## Sn2IrNi [Pmma, no. 51]
r2SCAN results
lightness (L*): 79
CIELAB red-green coordinate a*: 0.00
CIELAB yellow-blue coordinate b*: 7
chroma C*: 7